DFT results

clean InP(001) with the (2×4) mixed-dimer reconstruction, neutral Se atom on P's site, surface cell area 2.77 nm²; rev-vdW-DF2//r2SCAN+rVV10 (remark: r2SCAN+rVV10 missed its lab check; the reference's carrier lies at the surface, so it depends on that one's depth); segregation energy from the seventh atomic layer to the top atomic layer (negative if favourable): -0.67 eV; segregation energy from the seventh atomic layer to the third atomic layer (negative if favourable): -0.43 eV; segregation energy from the seventh atomic layer to the fifth atomic layer (negative if favourable): -0.09 eV